compound  case  functional  remark  result
low-density a-InGaZnO₄ (ρ = 4.75 g/cm³)  O atom (bonded to 2 In, 1 Ga and 1 Zn; 3.41 Å from the defect) at an O vacancy holding one H (charge -1; as H on metal; the missing O was bonded to 1 In, 1 Ga and 1 Zn; nearest metals Zn at 1.6 Å, Ga at 2.0 Å, In at 2.5 Å, Ga at 3.2 Å and Zn at 3.7 Å)  HSE06 on r²SCAN geometries  such values missed their lab check; a learned potential made the glass; metals trap two of the electrons, and in HSE06 such forms are almost never as stable as charge +1  quadrupole coupling C_Q of ¹⁷O -3.35 MHz
amorphous In-Ga-Zn oxide (In:Ga:Zn = 1:1:2)  O atom (bonded to 2 In and 2 Zn at 2.00 to 2.40 Å), defect-free, quenched sample 2  r²SCAN with semicore states  such values missed their lab check; a learned potential made the glass  quadrupole coupling C_Q of ¹⁷O -2.19 MHz
amorphous In-Ga-Zn oxide (In:Ga:Zn = 4:1:1)  O atom (bonded to 2 In and 1 Ga at 1.85 to 2.14 Å), defect-free, quenched sample 2  LAK on r²SCAN geometries  such values missed their lab check; a learned potential made the glass  quadrupole coupling C_Q of ¹⁷O 4.43 MHz
a-InGaZnO (In:Ga:Zn = 5:1:6)  O atom (bonded to 1 In and 3 Zn; 3.99 Å from the defect) at interstitial H (charge -1; as a hydroxyl; nearest metals Zn at 2.4 Å, In at 2.6 Å, In at 2.8 Å, In at 2.9 Å and In at 3.1 Å)  LAK on r²SCAN geometries  such values missed their lab check; a learned potential made the glass; metals trap two of the electrons, and in HSE06 such forms are almost never as stable as charge +1; includes a lasting rearrangement of the glass  quadrupole coupling C_Q of ¹⁷O -1.52 MHz
a-InGaZnO (In:Ga:Zn = 2:1:1)  O atom (bonded to 3 In and 1 Ga at 1.91 to 2.51 Å), non-defective cell, melt-quench realization 2  DFT (r2SCAN)  such values missed their lab check; a learned potential made the glass  quadrupole coupling C_Q of ¹⁷O -2.65 MHz; field-gradient asymmetry η 0.89
a-InGaZnO (In:Ga:Zn = 2:3:1)  O atom (neighbours Ga at 1.84 Å (which has 4 O), Zn at 1.92 Å (4 O), Zn at 1.98 Å (4 O); 2.78 Å from the defect) at interstitial H (charge -1; as H on metal; nearest metals Zn at 1.6 Å, Ga at 2.6 Å, Ga at 2.7 Å, Ga at 3.1 Å and Ga at 3.1 Å)  LAK on r²SCAN geometries  such values missed their lab check; a learned potential made the glass; usually not the lowest form at this charge  quadrupole coupling C_Q of ¹⁷O 4.88 MHz; field-gradient asymmetry η 0.13
a-InGaZnO (In:Ga:Zn = 10:1:1)  O atom (bonded to 3 In and 1 Zn at 1.92 to 2.19 Å), non-defective cell, melt-quench realization 4  r²SCAN with semicore states  such values missed their lab check; a learned potential made the glass; the sign means little, as η is near 1  quadrupole coupling C_Q of ¹⁷O 2.53 MHz
a-InGaZnO (In:Ga:Zn = 1:1:4)  O atom (bonded to 1 In, 2 Ga and 1 Zn; 2.70 Å from the defect) at interstitial H (charge -1; as H on metal; nearest metals Zn at 1.7 Å, In at 1.8 Å, Zn at 2.6 Å, Ga at 3.2 Å and Zn at 3.2 Å)  DFT (r2SCAN)  such values missed their lab check; a learned potential made the glass; usually not the lowest form at this charge  quadrupole coupling C_Q of ¹⁷O 0.92 MHz; field-gradient asymmetry η 0.45